Computed values

HSE06@PBE predicts that InGa3Te2Se2 (No. 156) (-1% [0001] uniaxial strain) (remark: doubtful: the step to a band edge, which was taken from another method's bands, may not hold here) has a theoretical band gap of 0.00 eV.